Computed values

compound  space group  case  method  remark  result
cubic ordered In0.25Al0.75As  P-43m, #215  Bi replacing As, alloy with an ordered atomic arrangement  r2SCAN with HSE06 band edges  not converged with the cell's size; spin-orbit coupling matters here, and is left out; a charge may not be stable  transition level ε(+/0) measured from the VBM 0.03 eV; transition level ε(+/0) measured down from the CBM 2.12 eV
α-aluminium oxide  -  Te replacing O, total magnetization (μB): 0 for q = +6, 1 for q = +5  HSE06 hybrid DFT  it has rearranged away from the named sites; the same atoms are lower as another defect; an unsure charge correction  transition level ε(6+/5+) measured from the VBM 1.39 eV; transition level ε(6+/5+) measured down from the CBM 6.72 eV
zinc-blende GaSb  F-43m  Ti on Ga's site, in its lowest form at each charge  HSE06 hybrid DFT  not checked against measurements  transition level ε(0/-) measured from the VBM 0.49 eV; pressure coefficient of the (0/-1) charge transition level with respect to the valence band edge 10 meV/GPa; pressure dependence of the (0/-1) level depth below EC, d(EC − ET)/dP 143 meV/GPa
Ag_Mo defect in a free-standing 2H-MoTe2 monolayer  -  -  rev-vdW-DF2  such values missed their lab check  transition level ε(+/0) measured from the VBM 0.18 eV; transition level ε(+/0) measured down from the CBM 0.93 eV; (+1/0) charge transition level relative to the vacuum level -4.90 eV; transition level ε(0/-) measured from the VBM 0.78 eV; transition level ε(0/-) measured down from the CBM 0.33 eV; (0/-1) charge transition level relative to the vacuum level -4.30 eV
β-gallia  C2/m, #12  Se replacing O, 3-fold Ga-coordinated O site, mean distance 1.91 Å, total magnetic moment 0 μB for q = +4 and 1 μB for q = +3, metastable configuration for q = +4  HISS  it has rearranged away from the named sites; one charge is never the lowest (negative U); this method missed its lab check  transition level ε(4+/3+) measured from the VBM 2.19 eV; transition level ε(4+/3+) measured down from the CBM 3.20 eV
cubic scandium(III) oxide  Ia-3, #206  interstitial Ni atom  DD-RSH-CAM  a lower state may be missing; less sure for a partly filled d or f shell; a charge may not be stable; the host's gap may be too wide; this method missed its lab check  transition level ε(3+/2+) measured from the VBM 0.39 eV; transition level ε(3+/2+) measured down from the CBM 6.89 eV
ordered Hf0.5Zr0.5O2  Pc, #7  W replacing Hf paired with a vacancy on the O sublattice, chemically ordered alloy, most stable configuration at every charge state  DD-r2SCAN  not checked against measurements  transition level ε(4+/3+) measured from the VBM 3.24 eV; pressure coefficient of the (+4/+3) charge transition level with respect to the valence band edge -15 meV/GPa; pressure dependence of the (+4/+3) level depth below EC, d(EC − ET)/dP 28 meV/GPa
wurtzite AlN  P63mc  Ag on Al's site, net spin 1 μB at charge -1 and 0 μB at charge -2  HSE06 hybrid DFT  -  transition level ε(-/2-) measured from the VBM 2.44 eV; transition level ε(-/2-) measured down from the CBM 3.15 eV
additional Ni atom in porous low-k organosilicate (SiCOH) containing two CH3 groups for every three Si  -  energetically preferred site of each cell, arithmetic mean over cells  DD-PBE0 on r2SCAN geometries  not checked against measurements; the glass is a bond-switching model  transition level ε(2+/+) measured from the VBM 4.30 eV; transition level ε(+/-) measured from the VBM 7.45 eV
cubic ordered AlSb0.125As0.875  F-43m, #216  Si replacing Al, ordered alloy, 16e, local environment 3As+1Sb, average bond 2.49 Å  r2SCAN with HSE06 band edges + a hydrogenic model with r2SCAN's band mass  this method missed its lab check  transition level ε(+/0) measured from the VBM 1.62 eV; transition level ε(+/0) measured down from the CBM 0.03 eV
rutile titania  -  Rh replacing Ti, total magnetization (μB): 3 for q = +2, 2 for q = +1  DD-r2SCAN  depends on the cell's size; the host itself traps this carrier about as well  transition level ε(2+/+) measured from the VBM 0.51 eV; transition level ε(2+/+) measured down from the CBM 2.96 eV
monoclinic HfO2  P21/c  S on O's site next to S on O's site, in its lowest form at each charge  r2SCAN meta-GGA  not checked against measurements  transition level ε(2+/0) measured from the VBM 1.72 eV; pressure coefficient of the (+2/0) charge transition level with respect to the valence band edge -1 meV/GPa; pressure dependence of the (+2/0) level depth below EC, d(EC − ET)/dP 6 meV/GPa
4H-carborundum  P63mc, #186  Ti replacing Si paired with an interstitial O atom, most stable configuration of each charge state  HSE06 hybrid DFT  not checked against measurements  transition level ε(0/2-) measured from the VBM 2.58 eV; pressure coefficient of the (0/-2) charge transition level with respect to the valence band edge 0 meV/GPa; pressure dependence of the (0/-2) level depth below EC, d(EC − ET)/dP 2 meV/GPa
MgAl2O4 spinel  Fd-3m  vanadium (V, which isn't a vacancy) on Mg's site  DD-RSH-CAM  less sure for a partly filled d or f shell; the host's gap may be too wide; this method missed its lab check  transition level ε(0/-) measured from the VBM 8.99 eV; transition level ε(0/-) measured down from the CBM 0.24 eV
cubic ordered In0.25Al0.75P  P-43m, #215  Au replacing Al, alloy with an ordered atomic arrangement  G0W0@r2SCAN + r2SCAN relaxation energies  spin-orbit coupling matters here, and is left out; less sure for a partly filled d or f shell; the host's gap may be too narrow; not converged with the cell's size; not checked against measurements  transition level ε(-/2-) measured from the VBM 1.58 eV
cubic yttrium(III) oxide  -  Al replacing Y paired with Zr replacing Y, most stable configuration of each charge state  HSE06 hybrid DFT  its two charges lie on unlike sites or axes; not checked against measurements  transition level ε(+/0) measured from the VBM 5.05 eV; pressure coefficient of the (+1/0) charge transition level with respect to the valence band edge 14 meV/GPa; pressure dependence of the (+1/0) level depth below EC, d(EC − ET)/dP 15 meV/GPa
GeSi3  P-4m2  Ce on Ge's site, an ordered alloy  HSE06 hybrid DFT  less sure for a partly filled d or f shell; a charge may not be stable; this method missed its lab check  transition level ε(+/0) measured from the VBM 0.39 eV; transition level ε(+/0) measured down from the CBM 0.53 eV; transition level ε(0/-) measured from the VBM 0.49 eV; transition level ε(0/-) measured down from the CBM 0.42 eV
cubic boron monoarsenide  F-43m, #216  Ti replacing B, most stable configuration of each charge state  DD-r2SCAN  not checked against measurements  transition level ε(0/-) measured from the VBM 1.30 eV; pressure coefficient of the (0/-1) charge transition level with respect to the valence band edge -1 meV/GPa; pressure dependence of the (0/-1) level depth below EC, d(EC − ET)/dP -6 meV/GPa
alpha-quartz SiO2  P3221  As on Si's site next to C on O's site, net spin 1 μB at charge 0 and 0 μB at charge -1  HSE06 hybrid DFT  it has rearranged away from the named sites  transition level ε(0/-) measured from the VBM 5.26 eV; transition level ε(0/-) measured down from the CBM 2.57 eV
monoclinic ordered Ga0.125Al0.875N  Cm, #8  Re replacing Al, ordered compound, not a random alloy, Wyckoff site 4b, 4 × N at d_avg = 1.89 Å  HSE06 hybrid DFT  spin-orbit coupling matters here, and is left out; less sure for a partly filled d or f shell; a charge may not be stable; the host's gap may be too narrow  transition level ε(4+/3+) measured from the VBM 0.04 eV; transition level ε(4+/3+) measured down from the CBM 5.19 eV
cubic boron nitride (BN)  F-43m, #216  Pd replacing B  HSE06 hybrid DFT  less sure for a partly filled d or f shell; the host's gap may be too narrow  transition level ε(2+/+) measured from the VBM 0.31 eV; transition level ε(2+/+) measured down from the CBM 5.48 eV; transition level ε(+/0) measured from the VBM 1.26 eV; transition level ε(+/0) measured down from the CBM 4.53 eV; transition level ε(0/-) measured from the VBM 3.25 eV; transition level ε(0/-) measured down from the CBM 2.54 eV
tetragonal ordered Ga0.5Al0.5Sb  P-4m2, #115  Hf replacing Ga, alloy with an ordered atomic arrangement  G0W0@r2SCAN + r2SCAN+rVV10 relaxation energies  spin-orbit coupling matters here, and is left out; less sure for a partly filled d or f shell; not converged with the cell's size; not checked against measurements  transition level ε(+/0) measured from the VBM 0.97 eV
wurtzite GaN  P63mc  interstitial Fe, net spin 4 μB at charge +2 and 3 μB at charge +1  r2SCAN meta-GGA  this method missed its lab check  transition level ε(2+/+) measured from the VBM 1.20 eV; transition level ε(2+/+) measured down from the CBM 1.16 eV
hexagonal lanthanum(III) oxide  P-3m1, #164  C replacing O, N↑ − N↓ equivalent to 0 μB at q = +6 and 1 μB at q = +5, higher-lying local minimum at q = +6  HSE06 hybrid DFT  one charge is never the lowest (negative U); an unsure charge correction  transition level ε(6+/5+) measured from the VBM 2.92 eV; transition level ε(6+/5+) measured down from the CBM 2.32 eV
β-trisilicon tetranitride  -  P replacing Si paired with P replacing Si, total magnetization (μB): 0 for q = +2, 1 for q = +1  HSE06 hybrid DFT  one charge is never the lowest (negative U); the pair isn't bound at some charges  transition level ε(2+/+) measured from the VBM 3.52 eV; transition level ε(2+/+) measured down from the CBM 2.25 eV
monoclinic tungstic oxide (WO3)  P21/c, #14  interstitial Ru atom  HSE06 hybrid DFT  a lower state may be missing; a less sure level; less sure for a partly filled d or f shell; an unsure finite-size correction; the host's gap is unsure; this method missed its lab check  transition level ε(6+/5+) measured from the VBM 0.74 eV; transition level ε(6+/5+) measured down from the CBM 2.43 eV
interstitial Mo inside the layer in free-standing monolayer 2H-WS2  -  -  r2SCAN+rVV10  the same atoms are lower as another defect; such values missed their lab check  transition level ε(+/0) measured from the VBM 0.11 eV; transition level ε(+/0) measured down from the CBM 1.86 eV; (+1/0) charge transition level relative to the vacuum level -5.84 eV; transition level ε(0/-) measured from the VBM 2.13 eV; transition level ε(0/-) measured down from the CBM -0.16 eV; (0/-1) charge transition level relative to the vacuum level -3.82 eV
cubic gallium(III) arsenide  -  As on the Ga site paired with a vacancy on the Ga sublattice, total magnetization (μB): 1 for q = 0, 0 for q = -1  DD-r2SCAN  -  transition level ε(0/-) measured from the VBM 0.34 eV; transition level ε(0/-) measured down from the CBM 1.00 eV
MgZnSe2  P-4m2  Hf on Mg's site, an ordered alloy  DD-RSH-CAM  spin-orbit coupling matters here, and is left out; less sure for a partly filled d or f shell; a charge may not be stable  transition level ε(+/0) measured from the VBM 3.48 eV; transition level ε(+/0) measured down from the CBM 0.27 eV; transition level ε(0/-) measured from the VBM 3.60 eV; transition level ε(0/-) measured down from the CBM 0.16 eV
rhombohedral lanthanum aluminum oxide  -  Fe replacing Al, total magnetization (μB): 4 for q = +1, 5 for q = 0  HSE06 hybrid DFT  -  transition level ε(+/0) measured from the VBM 0.97 eV; transition level ε(+/0) measured down from the CBM 4.49 eV
triclinic ordered GeSe0.25S0.75  P-1, #2  Hf replacing Ge, chemically ordered alloy, 2i site, 3 S neighbors, mean bond length 2.44 Å  r2SCAN+rVV10 with HSE06 band edges  spin-orbit coupling matters here, and is left out; less sure for a partly filled d or f shell  transition level ε(2+/+) measured from the VBM 0.83 eV; transition level ε(2+/+) measured down from the CBM 0.79 eV; transition level ε(+/0) measured from the VBM 1.47 eV; transition level ε(+/0) measured down from the CBM 0.14 eV
ScAl7N8  Cm  Ir on Sc's site, an ordered alloy  DD-RSH-CAM  spin-orbit coupling matters here, and is left out; less sure for a partly filled d or f shell; a charge may not be stable  transition level ε(2-/3-) measured from the VBM 5.76 eV; transition level ε(2-/3-) measured down from the CBM 0.24 eV; transition level ε(3-/4-) measured from the VBM 5.91 eV; transition level ε(3-/4-) measured down from the CBM 0.09 eV